Relaxed structures from a DFT study of the reaction O-H* + Sn(tBu)(NMe2)3 → O-Sn(tBu)(NMe2)2* + HNMe2 (first ligand exchange) on amorphous InGaZnO4 with 6.9 OH per nm²

They can include metastable forms, forms that only their symmetry keeps from distorting, and reference structures, such as a clean host or a free molecule. Many lattices were held, and may come from another functional. Learned potentials proposed many of the starting structures, and made any amorphous part.

A slab (8 C, 12 Ga, 34 H, 12 In, 2 N, 55 O, 1 Sn and 12 Zn atoms), relaxed in r2SCAN+rVV10 with the first 49 atoms held:
136
Lattice="10.829 0 0 0.3179 10.7511 0 0 0 30" pbc="T T F"
H 6.159 1.301 6.038
H 9.985 6.903 6
O 6.706 1.677 6.732
H 1.831 8.44 6.737
O 10.09 6.826 6.95
O 8.868 9.608 7.05
H 6.772 5.285 7.134
O 2.513 8.651 7.381
H 3.297 10.146 7.561
Zn 3.717 7.121 7.902
Zn 6.086 3.032 8.03
O 6.423 4.947 7.963
O 2.601 5.678 8.016
In 7.698 0.346 8.124
Zn 0.766 6.134 8.088
Ga 9.493 8.29 8.071
O 3.888 10.652 8.162
O 5.386 7.717 8.442
O 4.489 2.702 9.114
O 0.259 7.92 9.051
O 1.716 3.176 9.243
Zn 1.709 9.127 9.236
Ga 4.83 9.322 9.173
O 7.258 2.042 9.269
In 2.622 1.39 9.402
H 9.552 5.044 9.396
O 10.501 5.272 9.447
O 6.345 10.305 9.376
O 8.415 7.617 9.45
In 3.377 4.463 9.578
In 6.727 6.307 9.645
O 9.246 10.389 9.787
O 0.994 0.127 9.881
O 3.435 8.629 10.243
In 5.629 1.426 10.6
O 8.09 4.944 10.619
O 4.987 5.459 10.582
Ga 10.218 0.599 10.681
O 9.913 2.411 10.734
Zn 8.079 2.971 10.749
In 10.23 7.105 10.838
In 7.68 9.351 10.783
In 0.573 3.853 10.89
O 3.678 0.929 11.12
O 2.184 5.177 11.183
Zn 4.381 7.154 11.381
O 6.287 7.765 11.385
O 6.467 2.804 11.964
Zn 2.419 8.977 11.968
O 0.554 8.516 11.886
O 6.561 0.058 11.981
O 1.537 2.333 12.112
O 10.396 5.54 12.21
Zn 5.664 4.562 12.288
Ga 8.674 4.981 12.44
O 9.962 0.337 12.539
O 8.756 8.316 12.491
Ga 2.89 1.198 12.89
O 3.316 7.331 12.908
Ga 7.09 7.554 13.067
Ga 10.287 9.331 13.131
O 8.907 3.299 13.2
O 7.175 5.721 13.23
In 2.32 5.437 13.268
O 3.02 10.117 13.339
In 10.76 2.173 13.458
In 6.523 1.238 13.613
O 4.294 4.646 13.694
O 4.441 1.681 13.908
O 5.989 8.412 14.245
Zn 4.072 8.632 14.182
O 0.951 4.074 14.436
O 1.625 1.358 14.517
O 1.226 6.651 14.689
Ga 4.753 3.273 14.818
O 10.75 9.564 14.911
O 6.614 2.876 15.037
Ga 8.398 3.365 15.005
O 7.762 10.726 15.038
H 1.741 7.307 15.203
H 5.924 5.906 15.325
Zn 1.85 10.318 15.265
O 9.727 2.117 15.464
O 9.068 4.989 15.552
Ga 0.176 5.365 15.631
Ga 6.915 9.208 15.651
Zn 9.223 0.304 15.752
O 2.89 8.712 15.762
O 8.226 7.924 15.905
In 1.443 2.638 16.145
O 6.201 5.655 16.217
O 3.598 3.247 16.307
Zn 10.117 8.399 16.392
Ga 7.946 6.188 16.466
H 3.43 8.822 16.559
H 3.693 4.048 16.839
O 10.519 6.656 16.979
O 5.702 9.454 16.99
O 1.382 0.725 17.064
O 0.761 4.331 17.154
H 5.569 10.391 17.17
O 9.902 10.087 17.437
H 0.633 0.49 17.631
H 2.088 7.099 18.123
H 9.194 10.097 18.09
H 9.906 2.284 18.185
H 7.271 4.025 18.282
N 8.247 5.899 18.403
Sn 10.503 5.358 18.617
H 1.199 8.509 18.728
H 6.23 5.362 18.77
C 7.235 4.939 18.88
H 7.112 7.642 18.898
H 8.877 7.867 18.86
C 1.691 7.565 19.028
H 1.489 2.779 19.095
C 8.077 7.174 19.134
C 9.637 2.417 19.239
H 8.559 2.58 19.295
N 0.81 6.657 19.739
H 2.543 7.835 19.672
H 9.85 1.467 19.753
C 10.429 3.536 19.908
H 7.395 4.684 19.932
C 1.066 3.121 20.042
H 8.126 7.006 20.217
H 1.688 3.936 20.425
H 1.133 2.281 20.748
H 10.602 8.239 20.736
C 0.279 7.275 20.935
C 9.884 3.83 21.301
H 8.868 4.232 21.297
H 10.386 6.623 21.435
H 1.088 7.486 21.652
H 10.528 4.526 21.845
H 9.86 2.895 21.882

A slab (8 C, 12 Ga, 34 H, 12 In, 2 N, 55 O, 1 Sn and 12 Zn atoms), relaxed in r2SCAN+rVV10 with the first 49 atoms held:
136
Lattice="10.829 0 0 0.3179 10.7511 0 0 0 30" pbc="T T F"
H 6.159 1.301 6.038
H 9.985 6.903 6
O 6.706 1.677 6.732
H 1.831 8.44 6.737
O 10.09 6.826 6.95
O 8.868 9.608 7.05
H 6.772 5.285 7.134
O 2.513 8.651 7.381
H 3.297 10.146 7.561
Zn 3.717 7.121 7.902
Zn 6.086 3.032 8.03
O 6.423 4.947 7.963
O 2.601 5.678 8.016
In 7.698 0.346 8.124
Zn 0.766 6.134 8.088
Ga 9.493 8.29 8.071
O 3.888 10.652 8.162
O 5.386 7.717 8.442
O 4.489 2.702 9.114
O 0.259 7.92 9.051
O 1.716 3.176 9.243
Zn 1.709 9.127 9.236
Ga 4.83 9.322 9.173
O 7.258 2.042 9.269
In 2.622 1.39 9.402
H 9.552 5.044 9.396
O 10.501 5.272 9.447
O 6.345 10.305 9.376
O 8.415 7.617 9.45
In 3.377 4.463 9.578
In 6.727 6.307 9.645
O 9.246 10.389 9.787
O 0.994 0.127 9.881
O 3.435 8.629 10.243
In 5.629 1.426 10.6
O 8.09 4.944 10.619
O 4.987 5.459 10.582
Ga 10.218 0.599 10.681
O 9.913 2.411 10.734
Zn 8.079 2.971 10.749
In 10.23 7.105 10.838
In 7.68 9.351 10.783
In 0.573 3.853 10.89
O 3.678 0.929 11.12
O 2.184 5.177 11.183
Zn 4.381 7.154 11.381
O 6.287 7.765 11.385
O 6.467 2.804 11.964
Zn 2.419 8.977 11.968
O 0.555 8.515 11.887
O 6.562 0.058 11.983
O 1.536 2.331 12.11
O 10.396 5.539 12.21
Zn 5.664 4.562 12.288
Ga 8.673 4.98 12.44
O 9.961 0.336 12.54
O 8.757 8.316 12.492
Ga 2.889 1.197 12.89
O 3.318 7.331 12.908
Ga 7.09 7.554 13.066
Ga 10.288 9.33 13.134
O 8.906 3.298 13.199
O 7.175 5.721 13.229
In 2.322 5.436 13.267
O 3.022 10.116 13.339
In 10.76 2.172 13.455
In 6.523 1.239 13.614
O 4.295 4.646 13.693
O 4.44 1.679 13.911
O 5.992 8.407 14.249
Zn 4.074 8.631 14.183
O 0.95 4.072 14.432
O 1.623 1.358 14.515
O 1.23 6.647 14.686
Ga 4.751 3.272 14.817
O 10.75 9.565 14.915
O 6.612 2.878 15.039
Ga 8.397 3.367 15.004
O 7.758 10.728 15.044
H 1.743 7.305 15.199
H 5.929 5.919 15.328
Zn 1.857 10.32 15.268
O 9.727 2.12 15.464
O 9.066 4.994 15.544
Ga 0.177 5.362 15.626
Zn 9.221 0.304 15.746
Ga 6.908 9.212 15.657
O 2.893 8.712 15.766
O 8.226 7.941 15.936
In 1.438 2.637 16.144
O 6.207 5.669 16.22
O 3.596 3.254 16.306
Zn 10.121 8.411 16.416
Ga 7.954 6.196 16.467
H 3.447 8.833 16.552
H 3.684 4.066 16.823
O 10.516 6.655 16.966
O 5.667 9.468 16.969
O 1.398 0.728 17.071
O 0.749 4.329 17.154
H 5.543 10.406 17.151
O 9.94 10.108 17.437
H 0.63 0.481 17.607
H 1.754 7.437 18.025
H 9.266 10.119 18.124
H 10.032 2.319 18.156
H 7.363 3.963 18.222
N 8.254 5.875 18.401
Sn 10.492 5.386 18.615
H 6.255 5.246 18.708
C 7.273 4.863 18.835
H 7.05 7.565 18.907
H 8.813 7.847 18.93
H 1.582 2.949 19.145
C 1.749 7.525 19.114
C 9.744 2.412 19.208
C 8.024 7.126 19.159
H 8.657 2.513 19.25
H 1.769 8.598 19.361
H 2.688 7.086 19.497
H 10.002 1.464 19.705
N 0.567 6.894 19.674
C 10.454 3.561 19.918
H 7.419 4.593 19.886
C 1.108 3.228 20.088
H 8.05 6.931 20.239
H 1.672 4.062 20.522
H 1.208 2.372 20.771
C 0.551 6.958 21.116
C 9.846 3.783 21.299
H 8.815 4.144 21.27
H 0.666 8.002 21.444
H 10.427 6.6 21.515
H 1.361 6.382 21.604
H 9.835 2.824 21.838
H 10.435 4.479 21.899

A slab (8 C, 12 Ga, 34 H, 12 In, 2 N, 55 O, 1 Sn and 12 Zn atoms), relaxed in r2SCAN+rVV10 with the first 49 atoms held:
136
Lattice="10.829 0 0 0.3179 10.7511 0 0 0 30" pbc="T T F"
H 6.159 1.301 6.038
H 9.985 6.903 6
O 6.706 1.677 6.732
H 1.831 8.44 6.737
O 10.09 6.826 6.95
O 8.868 9.608 7.05
H 6.772 5.285 7.134
O 2.513 8.651 7.381
H 3.297 10.146 7.561
Zn 3.717 7.121 7.902
Zn 6.086 3.032 8.03
O 6.423 4.947 7.963
O 2.601 5.678 8.016
In 7.698 0.346 8.124
Zn 0.766 6.134 8.088
Ga 9.493 8.29 8.071
O 3.888 10.652 8.162
O 5.386 7.717 8.442
O 4.489 2.702 9.114
O 0.259 7.92 9.051
O 1.716 3.176 9.243
Zn 1.709 9.127 9.236
Ga 4.83 9.322 9.173
O 7.258 2.042 9.269
In 2.622 1.39 9.402
H 9.552 5.044 9.396
O 10.501 5.272 9.447
O 6.345 10.305 9.376
O 8.415 7.617 9.45
In 3.377 4.463 9.578
In 6.727 6.307 9.645
O 9.246 10.389 9.787
O 0.994 0.127 9.881
O 3.435 8.629 10.243
In 5.629 1.426 10.6
O 8.09 4.944 10.619
O 4.987 5.459 10.582
Ga 10.218 0.599 10.681
O 9.913 2.411 10.734
Zn 8.079 2.971 10.749
In 10.23 7.105 10.838
In 7.68 9.351 10.783
In 0.573 3.853 10.89
O 3.678 0.929 11.12
O 2.184 5.177 11.183
Zn 4.381 7.154 11.381
O 6.287 7.765 11.385
O 6.467 2.804 11.964
Zn 2.419 8.977 11.968
O 0.559 8.512 11.884
O 6.577 0.067 11.988
O 1.528 2.329 12.107
O 10.397 5.542 12.213
Zn 5.665 4.559 12.29
Ga 8.672 4.984 12.439
O 9.956 0.337 12.536
O 8.763 8.317 12.477
Ga 2.88 1.198 12.881
O 3.317 7.334 12.911
Ga 7.1 7.557 13.069
Ga 10.289 9.33 13.121
O 8.907 3.305 13.2
O 7.175 5.723 13.238
In 2.318 5.441 13.265
O 3.01 10.12 13.336
In 10.753 2.169 13.458
In 6.501 1.22 13.636
O 4.289 4.649 13.693
O 4.428 1.676 13.901
O 5.995 8.457 14.208
Zn 4.077 8.642 14.176
O 0.948 4.074 14.432
O 1.626 1.369 14.512
O 1.231 6.653 14.695
Ga 4.729 3.264 14.807
O 10.754 9.588 14.896
O 6.595 2.903 15.025
Ga 8.387 3.357 15.001
O 7.683 10.739 15.136
H 1.752 7.301 15.211
Zn 1.844 10.328 15.251
H 5.98 5.952 15.375
O 9.704 2.097 15.452
O 9.072 4.962 15.578
Ga 0.179 5.356 15.627
Ga 6.933 9.149 15.666
Zn 9.187 0.292 15.761
O 8.318 7.903 15.757
O 2.906 8.739 15.768
In 1.445 2.632 16.148
O 3.587 3.257 16.302
O 6.228 5.847 16.305
Zn 10.165 8.4 16.361
Ga 8.031 6.227 16.485
H 3.432 8.902 16.565
H 3.676 4.058 16.834
O 10.513 6.65 16.971
O 1.352 0.721 17.055
O 5.792 9.035 17.088
O 0.779 4.333 17.151
H 5.609 8.085 17.155
O 9.897 10.067 17.433
H 0.594 0.488 17.612
H 2.129 7.071 18.038
H 9.182 10.056 18.078
H 9.896 2.299 18.195
H 7.264 4.112 18.333
N 8.303 5.953 18.432
Sn 10.545 5.358 18.624
H 1.269 8.491 18.661
H 6.274 5.484 18.831
C 7.267 5.029 18.926
H 9.019 7.894 18.881
C 1.765 7.546 18.952
H 7.248 7.741 18.955
H 1.49 2.747 19.09
C 9.631 2.44 19.249
C 8.197 7.231 19.168
H 8.557 2.628 19.304
H 2.639 7.817 19.565
N 0.904 6.647 19.699
H 9.821 1.486 19.764
C 10.449 3.541 19.915
C 1.079 3.099 20.038
H 7.434 4.774 19.977
H 8.261 7.058 20.25
H 1.721 3.901 20.417
H 1.136 2.258 20.745
H 10.746 8.239 20.731
C 0.424 7.272 20.913
C 9.919 3.844 21.312
H 8.908 4.26 21.314
H 10.548 6.627 21.443
H 1.262 7.48 21.596
H 9.884 2.911 21.894
H 10.575 4.531 21.852

A slab (8 C, 12 Ga, 34 H, 12 In, 2 N, 55 O, 1 Sn and 12 Zn atoms), relaxed in r2SCAN+rVV10 with the first 49 atoms held:
136
Lattice="10.829 0 0 0.3179 10.7511 0 0 0 30" pbc="T T F"
H 6.159 1.301 6.038
H 9.985 6.903 6
O 6.706 1.677 6.732
H 1.832 8.44 6.737
O 10.09 6.826 6.95
O 8.868 9.608 7.05
H 6.772 5.285 7.134
O 2.513 8.651 7.381
H 3.297 10.146 7.561
Zn 3.717 7.121 7.902
Zn 6.086 3.032 8.03
O 6.423 4.947 7.963
O 2.601 5.678 8.016
In 7.698 0.346 8.124
Zn 0.766 6.134 8.088
Ga 9.493 8.29 8.071
O 3.888 10.652 8.162
O 5.386 7.717 8.442
O 4.489 2.702 9.114
O 0.259 7.92 9.051
O 1.716 3.176 9.243
Zn 1.709 9.127 9.236
Ga 4.83 9.322 9.173
O 7.258 2.042 9.269
In 2.622 1.39 9.402
H 9.552 5.044 9.396
O 10.501 5.272 9.447
O 8.415 7.617 9.45
O 6.345 10.305 9.376
In 3.377 4.463 9.578
In 6.727 6.307 9.645
O 9.246 10.39 9.787
O 0.994 0.127 9.881
O 3.435 8.628 10.243
In 5.629 1.426 10.6
O 8.09 4.944 10.619
O 4.987 5.459 10.582
Ga 10.218 0.599 10.681
O 9.913 2.411 10.734
Zn 8.079 2.971 10.749
In 10.23 7.105 10.838
In 7.68 9.351 10.783
In 0.573 3.853 10.89
O 3.678 0.929 11.12
O 2.184 5.177 11.183
Zn 4.381 7.154 11.381
O 6.286 7.765 11.385
O 6.467 2.804 11.964
Zn 2.419 8.978 11.968
O 0.554 8.519 11.882
O 6.56 0.057 11.984
O 1.538 2.338 12.115
O 10.399 5.541 12.21
Zn 5.666 4.562 12.289
Ga 8.675 4.983 12.438
O 9.959 0.34 12.539
O 8.755 8.314 12.494
Ga 2.891 1.198 12.892
O 3.316 7.33 12.907
Ga 7.088 7.549 13.066
Ga 10.287 9.332 13.127
O 8.911 3.304 13.2
O 7.176 5.718 13.229
In 2.322 5.432 13.269
O 3.028 10.114 13.338
In 10.761 2.174 13.46
In 6.525 1.237 13.617
O 4.296 4.647 13.694
O 4.442 1.68 13.912
Zn 4.076 8.628 14.182
O 5.994 8.387 14.264
O 1.625 1.355 14.513
O 0.96 4.074 14.454
O 1.225 6.648 14.68
Ga 4.756 3.274 14.816
O 10.749 9.567 14.905
O 6.618 2.882 15.034
Ga 8.402 3.377 15.004
O 7.752 10.716 15.046
H 1.739 7.305 15.193
Zn 1.86 10.313 15.263
H 5.904 5.945 15.398
O 9.72 2.117 15.457
O 9.07 5.01 15.542
Ga 0.176 5.37 15.64
Zn 9.216 0.303 15.744
Ga 6.905 9.202 15.671
O 2.895 8.705 15.765
O 8.219 7.929 15.971
In 1.449 2.626 16.151
O 3.598 3.26 16.306
O 6.205 5.651 16.269
Zn 10.124 8.402 16.388
Ga 7.953 6.181 16.495
H 3.448 8.829 16.551
H 3.704 4.065 16.83
O 10.579 6.682 16.992
O 5.662 9.459 16.98
O 1.412 0.71 17.057
O 0.685 4.281 17.158
H 5.537 10.396 17.164
O 9.928 10.101 17.43
H 0.658 0.479 17.618
H 2.191 6.948 17.874
H 10.005 2.368 18.018
H 9.24 10.122 18.101
H 7.601 3.854 18.286
N 8.322 5.839 18.41
Sn 10.554 5.339 18.633
H 6.381 5.058 18.731
H 2.821 5.528 18.734
C 7.426 4.761 18.869
C 2.414 6.537 18.863
H 8.731 7.86 18.878
H 7.017 7.418 19.013
H 0.446 8.459 19.031
C 9.851 2.344 19.101
C 8.043 7.068 19.184
H 8.794 2.059 19.274
H 3.201 7.157 19.317
H 10.467 1.524 19.511
N 10.18 3.609 19.706
C 1.185 6.541 19.778
H 7.6 4.531 19.924
C 0.701 7.972 19.977
H 8.172 6.887 20.259
H 1.503 8.565 20.44
H 10.66 8.027 20.64
H 1.783 4.84 21.016
C 9.808 3.655 21.099
C 1.542 5.902 21.114
H 8.768 3.319 21.271
H 9.889 4.669 21.502
H 2.425 6.41 21.527
H 10.453 3.006 21.716
H 0.739 6.002 21.849

A slab (8 C, 12 Ga, 34 H, 12 In, 2 N, 55 O, 1 Sn and 12 Zn atoms), relaxed in r2SCAN+rVV10 with the first 49 atoms held:
136
Lattice="10.829 0 0 0.3179 10.7511 0 0 0 30" pbc="T T F"
H 6.159 1.301 6.038
H 9.985 6.903 6
O 6.706 1.677 6.732
H 1.831 8.44 6.737
O 10.09 6.826 6.95
O 8.868 9.608 7.05
H 6.772 5.285 7.134
O 2.513 8.651 7.381
H 3.297 10.146 7.561
Zn 3.717 7.121 7.902
Zn 6.086 3.032 8.03
O 6.423 4.947 7.963
O 2.601 5.678 8.016
In 7.698 0.346 8.124
Zn 0.766 6.134 8.088
Ga 9.493 8.29 8.071
O 3.888 10.652 8.162
O 5.386 7.717 8.442
O 4.489 2.702 9.114
O 0.259 7.92 9.051
O 1.716 3.176 9.243
Zn 1.709 9.127 9.236
Ga 4.83 9.322 9.173
O 7.258 2.042 9.269
In 2.622 1.39 9.402
H 9.552 5.044 9.396
O 10.501 5.272 9.447
O 6.345 10.305 9.376
O 8.415 7.617 9.45
In 3.377 4.463 9.578
In 6.727 6.307 9.645
O 9.246 10.389 9.787
O 0.994 0.127 9.881
O 3.435 8.629 10.243
In 5.629 1.426 10.6
O 8.09 4.944 10.619
O 4.987 5.459 10.582
Ga 10.218 0.599 10.681
O 9.913 2.411 10.734
Zn 8.079 2.971 10.749
In 10.23 7.105 10.838
In 7.68 9.351 10.783
In 0.573 3.853 10.89
O 3.678 0.929 11.12
O 2.184 5.177 11.183
Zn 4.381 7.154 11.381
O 6.287 7.765 11.385
O 6.467 2.804 11.964
Zn 2.419 8.977 11.968
O 0.567 8.506 11.883
O 6.609 0.084 11.972
O 1.525 2.37 12.14
O 10.38 5.511 12.217
Zn 5.67 4.574 12.291
O 9.967 0.364 12.541
Ga 8.664 4.913 12.495
O 8.779 8.311 12.481
Ga 2.899 1.191 12.864
O 3.344 7.325 12.928
Ga 7.115 7.533 13.058
Ga 10.294 9.355 13.099
O 7.163 5.71 13.228
In 2.309 5.428 13.269
O 3.051 10.1 13.326
O 8.873 3.302 13.405
In 10.747 2.235 13.507
In 6.668 1.318 13.576
O 4.22 4.529 13.604
O 4.502 1.553 13.845
Zn 4.167 8.655 14.14
O 6.084 8.45 14.248
O 1.66 1.353 14.468
O 0.995 4.092 14.551
Ga 4.699 3.156 14.712
O 1.347 6.636 14.79
O 10.865 9.616 14.847
O 7.571 0.024 14.986
O 6.574 2.976 14.973
H 1.892 7.316 15.241
Zn 1.969 10.312 15.198
Ga 8.389 3.377 15.346
H 4.523 6.238 15.505
O 9.837 2.145 15.554
H 6.124 5.52 15.612
Ga 7.027 9.27 15.633
Zn 9.344 0.318 15.711
O 9.146 5.053 15.687
Ga 0.267 5.399 15.764
O 2.996 8.715 15.754
O 8.366 8.065 16
In 1.595 2.582 16.123
C 5.356 6.046 16.192
O 3.7 3.097 16.286
Zn 10.389 8.51 16.36
H 5.75 7.015 16.524
H 3.542 8.861 16.54
H 4.009 3.924 16.792
Ga 8.697 6.464 16.854
O 5.767 9.587 16.926
H 5.447 10.494 16.875
O 10.55 6.757 17.041
O 1.539 0.696 17.065
H 7.515 1.012 17.23
H 6.003 1.911 17.201
O 1.073 4.329 17.19
N 4.881 5.243 17.33
H 3.071 6.306 17.402
O 10.141 10.182 17.427
H 0.729 0.438 17.535
N 7.714 3.106 17.557
C 6.971 1.836 17.701
H 9.643 2.313 17.877
H 0.703 4.447 18.069
C 3.899 6.049 18.074
H 9.448 10.076 18.088
C 8.96 3.024 18.351
H 9.436 4.007 18.379
O 7.77 6.12 18.358
Sn 6.52 4.63 18.474
H 4.326 6.991 18.451
H 6.819 1.571 18.758
H 3.477 5.483 18.906
H 8.775 2.693 19.381
H 3.836 3.76 20.027
H 4.862 2.325 20.103
C 5.925 4.187 20.547
C 4.679 3.305 20.552
H 4.815 6.074 20.715
H 7.25 2.488 20.933
C 5.644 5.545 21.19
H 6.522 6.197 21.164
C 7.053 3.496 21.307
H 7.985 4.067 21.284
H 4.365 3.137 21.592
H 5.375 5.389 22.245
H 6.754 3.396 22.361
